DFT results

| Crystal | System | Method | Remark | Result |
|---|---|---|---|---|
| adsorbate-free buckled-dimer Si(100)-p(2×2) surface | one impact of a neutral 25 eV Cl atom, at normal incidence, aiming point 0.1 Å from the highest Si atom, line of incidence 0.10 Å from surface Si and 1.82 Å from Si at a depth of 1.4 Å, substrate at 0 K | DFT (r2SCAN) | not checked against measurements; one trajectory, not a mean | lasting energy change (of the relaxed slab holding the Cl and whatever left it, at rest, over the untouched slab and the free projectile) 3.67 eV |
| baddeleyite-type (P21/c) Hf0.5Zr0.5O2 with Al substituting 6.25% of the cations, dopant-compensating vacancies on 1.56% of the O sites and additional uncompensated vacancies on 3.12% of the O sites | relaxed lattice parameters and positions (zero stress), one Hf15Zr15Al2O61 SQS, no configurational averaging | r2SCAN+rVV10 | - | theoretical density 7.713 g/cm3; effective IR-active phonon frequency 351 cm⁻¹ |
| amorphous indium gallium zinc oxide with an atomic ratio of In:Ga:Zn = 2:3:1 | O atom (bonded to 2 Ga and 2 Zn; 2.66 Å from the defect) at an O vacancy holding one H (charge +1; as H on metal; the missing O was bonded to 1 In and 2 Ga; nearest metals Ga at 2.0 Å, In at 2.0 Å, Ga at 2.4 Å, Ga at 3.5 Å and Zn at 3.5 Å) | DFT (r2SCAN) | not checked against measurements; a learned potential made the glass; without the cell's charged background, about 0.2 eV higher per unit of positive charge; with the core hole its sign may differ | O 1s binding energy shift in the initial-state approximation, relative to the O mean in the pristine film 0.10 eV; O 1s BE shift (initial state only, same atom, defective minus pristine) 0.00 eV |
| gaseous NiClBr | name: bromochloronickel | ωB97M-V//ωB97X-D3(BJ) | - | weight of Ni-centered 3d orbitals in the relaxed anion's excess-electron orbital 88 %; weight of Br-centered 4p orbitals in the relaxed anion's excess-electron orbital 6 %; weight of Cl-centered 3p orbitals in the relaxed anion's excess-electron orbital 5 %; excess-electron orbital RMS radius (optimised anion) 1.1 Å |
| Ga on Se's site in free-standing monolayer 2H-MoSe2 | - | rev-vdW-DF2 | such values missed their lab check | (1+/0) charge transition level above the VBM 0.51 eV; (1+/0) charge transition level below the CBM 0.99 eV; position of the +1/0 defect transition level relative to E_vac -5.03 eV; (0/1−) charge transition level above the VBM 0.72 eV; (0/1−) charge transition level below the CBM 0.78 eV; position of the 0/-1 defect transition level relative to E_vac -4.82 eV |
| (10-10)-oriented 180° domain wall in Ga0.833Y0.167N with the wurtzite structure | IDB* zigzag wall, one random alloy configuration, 216-site supercell | r2SCAN+rVV10 | not checked against measurements | domain-wall energy 245 mJ/m²; mean E_b for domain wall motion by one step, wall kept flat 467 mJ/m² |
| Ce-doped InGaZnO4 (R3m, 11.1% of Ga sites substituted, 1.4×10²¹ cm⁻³) | periodically doped crystal, Ga and Zn segregated by layer, neutral dopants, cell held at the pristine r2SCAN size and shape, no spin-orbit interaction | LAK on r2SCAN geometries | not checked against measurements; dopant states pin the Fermi level, so the carrier count is an estimate | E_F relative to the CB edge (undoped host, rigid bands, equal number of added electrons) 0.546 eV; density of states at E_F with the host bands unperturbed and E_F shifted to give the same electron concentration 8.6e+20 per eV per cm³ |
| reaction Mo(OH)* + H* → Mo* + H2O* on Mo/Si-terminated tetragonal MoSi2(110) | - | rev-vdW-DF2 | this method puts whole depositions too far uphill | surface reaction energy ΔE, each adsorbate in its own cell 1.00 eV |